Calculated properties

Calculations on CEuNi3Sm4 in Pmmn with r2SCAN (remark: 4f moments left out) yield a maximum local magnetic moment of 7.30 Bohr magnetons, a magnetisation μ_0M of 0.00 T, a modulus of the electron spin polarization P(E_F) of 0.00 % and an energy advantage of parallel spin alignment over the best alternative arrangement of -12 meV per magnetic atom. Calculations on CoFe2F8 in C2/m with r2SCAN+U yield a maximum local magnetic moment of 4.06 Bohr magnetons, a magnetisation μ_0M of 0.00 T and an energy advantage of parallel spin alignment over the best alternative arrangement of -96 meV per magnetic atom. With r2SCAN, we obtain for Cr3In in Immm (remark: the magnetic order is undecided) a maximum local magnetic moment of 3.22 Bohr magnetons, a magnetisation μ_0M of 0.00 T and a modulus of the electron spin polarization P(E_F) of 0.00 %. With LDA, we obtain for LiMnN in Pmn21 (remark: the magnetic order is undecided) a maximum local magnetic moment of 0.77 Bohr magnetons, a magnetisation μ_0M of 0.00 T, a modulus of the electron spin polarization P(E_F) of 0.00 % and an energy advantage of parallel spin alignment over the best alternative arrangement of -1 meV per magnetic atom. Calculations on cobalt(II) orthosilicate in I-42d with r2SCAN yield a maximum local magnetic moment of 2.44 Bohr magnetons, a magnetisation μ_0M of 0.00 T and an energy advantage of parallel spin alignment over the best alternative arrangement of -17 meV per magnetic atom. Experiment gives Co2SiO4 (olivine, Pnma) an ordered moment of 3.86 μB (single crystal, for Co, 2.5 K, Co1 site (0,0,0), total moment, single-crystal neutron diffraction). Calculations on Y8Si in C2/m with r2SCAN yield a maximum local magnetic moment of 0.58 Bohr magnetons, a magnetisation μ_0M of 0.01 T and a modulus of the electron spin polarization P(E_F) of 5 %. Calculations on Fe5Mn in F-43m with r2SCAN yield a maximum local magnetic moment of 3.60 Bohr magnetons, a magnetisation μ_0M of 2.44 T, a modulus of the electron spin polarization P(E_F) of 57 % and an energy advantage of parallel spin alignment over the best alternative arrangement of 32 meV per magnetic atom. Calculations on FeSe3Sn in P-1 with r2SCAN+rVV10 yield a maximum local magnetic moment of 3.24 Bohr magnetons, a magnetisation μ_0M of 0.00 T, a modulus of the electron spin polarization P(E_F) of 0.00 % and an energy advantage of parallel spin alignment over the best alternative arrangement of -298 meV per magnetic atom. With r2SCAN+U+rVV10, we obtain for ordered W0.5Mo0.5OCl2 in C2/m a maximum local magnetic moment of 1.57 Bohr magnetons, a magnetisation μ_0M of 0.00 T and an energy advantage of parallel spin alignment over the best alternative arrangement of -17 meV per magnetic atom. With r2SCAN, we obtain for FeNi5Te4 in Pc a maximum local magnetic moment of 2.85 Bohr magnetons, a magnetisation μ_0M of 0.00 T, a modulus of the electron spin polarization P(E_F) of 0.00 % and an energy advantage of parallel spin alignment over the best alternative arrangement of -62 meV per magnetic atom. With r2SCAN, we obtain for Al3CrRu in P4mm a maximum local magnetic moment of 3.26 Bohr magnetons, a magnetisation μ_0M of 0.00 T, a modulus of the electron spin polarization P(E_F) of 0.00 % and an energy advantage of parallel spin alignment over the best alternative arrangement of -143 meV per magnetic atom. Calculations on MoO4P in Imma with r2SCAN+U yield a maximum local magnetic moment of 1.78 Bohr magnetons, a magnetisation μ_0M of 0.00 T and an energy advantage of parallel spin alignment over the best alternative arrangement of -40 meV per magnetic atom. With r2SCAN, we obtain for Mg4NiO5 in I4/m a maximum local magnetic moment of 1.61 Bohr magnetons, a magnetisation μ_0M of 0.00 T and an energy advantage of parallel spin alignment over the best alternative arrangement of -72 meV per magnetic atom. With r2SCAN, we obtain for Ni2SiTa in P63/mmc (remark: the magnetic order is undecided) a maximum local magnetic moment of 0.45 Bohr magnetons, a magnetisation μ_0M of 0.29 T, a modulus of the electron spin polarization P(E_F) of 30 % and an energy advantage of parallel spin alignment over the best alternative arrangement of 3 meV per magnetic atom. Calculations on Al3GeMn in Pmm2 with r2SCAN yield a maximum local magnetic moment of 3.08 Bohr magnetons, a magnetisation μ_0M of 0.00 T, a modulus of the electron spin polarization P(E_F) of 0.00 % and an energy advantage of parallel spin alignment over the best alternative arrangement of -77 meV per magnetic atom. Calculations on FeS6Sc2Ta in C2/m with r2SCAN+rVV10 yield a maximum local magnetic moment of 2.73 Bohr magnetons, a magnetisation μ_0M of 0.00 T and an energy advantage of parallel spin alignment over the best alternative arrangement of -77 meV per magnetic atom.